## Mo + Pt system (two neutral atoms in free space), vs. E_cm, classical scattering on the repulsive part of V(r), lowest state found
scalar-relativistic PBE0 results
remark: not checked against measurements
momentum transfer cross-section σ_mt at a collision energy of 100 eV: 4.95 Å²
momentum transfer cross-section σ_mt at a collision energy of 300 eV: 3.34 Å²
momentum transfer cross-section σ_mt at a collision energy of 1000 eV: 1.99 Å²
momentum transfer cross-section σ_mt at a collision energy of 3000 eV: 1.12 Å²

## Pd + Re system (two neutral atoms in free space), vs. E_cm, classical scattering on the repulsive part of V(r), lowest state found
scalar-relativistic PBE0 results
remark: not checked against measurements
momentum transfer cross-section σ_mt at a collision energy of 100 eV: 4.94 Å²
momentum transfer cross-section σ_mt at a collision energy of 300 eV: 3.33 Å²
momentum transfer cross-section σ_mt at a collision energy of 1000 eV: 1.99 Å²
momentum transfer cross-section σ_mt at a collision energy of 3000 eV: 1.13 Å²

## Rh + Cs system (two neutral atoms in free space), vs. E_cm, classical scattering on the repulsive part of V(r), lowest state found
scalar-relativistic CCSD(T) results
remark: not checked against measurements; less sure, as one determinant describes the pair poorly
momentum transfer cross-section σ_mt at a collision energy of 300 eV: 3.53 Å²
momentum transfer cross-section σ_mt at a collision energy of 1000 eV: 2.01 Å²
momentum transfer cross-section σ_mt at a collision energy of 3000 eV: 1.09 Å²

## Be + Ba system (two neutral atoms in free space), vs. E_cm, classical scattering on the repulsive part of V(r), lowest state found
scalar-relativistic r2SCAN results
remark: not checked against measurements
momentum transfer cross-section σ_mt at a collision energy of 100 eV: 2.87 Å²
momentum transfer cross-section σ_mt at a collision energy of 300 eV: 1.48 Å²
momentum transfer cross-section σ_mt at a collision energy of 1000 eV: 0.644 Å²
momentum transfer cross-section σ_mt at a collision energy of 3000 eV: 0.262 Å²